crystal, case, method, remark, passivation reaction energy (negative if exothermic) exchanging atoms with Cl2 molecules and O2 molecules (Fermi level at mid-gap of monolayer WSe2) [eV]
O dangling bond (backed by one Al and one H) with Cl in place of the O near the interface of amorphous Al2O3 on monolayer WSe2, 0.8 Å from interface 2 on the amorphous Al2O3 side, HSE06+D3(BJ), one site in one model; not checked against measurements, 0.58